* the gas-phase reaction VPhCl3 → VCl3 + Ph: a collision-limit estimate on r²SCAN-D4//PBE0-D3(BJ) (remark: not checked against measurements) upper limit of log10 k∞ (k∞ in s⁻¹) at 200 °C -6.4, upper limit of log10 k∞ (k∞ in s⁻¹) at 300 °C -2.0, upper limit of log10 k∞ (k∞ in s⁻¹) at 400 °C 1.1
* gas-phase ion-pair formation e⁻ + IrCp(C4H6) → Ir(C4H6)⁺ + Cp⁻ + e⁻, ligand: butadiene: B2GP-PLYP-D3(BJ)//ωB97X-D3(BJ) (remark: not checked against measurements) thermodynamic threshold energy at 0 K 10.07 eV